Simulation summary

An ordered substitutional alloy with Ni occupying 1/16 of the Ru sites in elemental ruthenium (P63/mmc, No. 194) (neutral Ru15Ni cell of symmetry P-6m2) was studied in DFT-r2SCAN (remark: good to about 1 Å³), where its volume difference from the pure host crystal per nickel atom equals -2.4 Å3.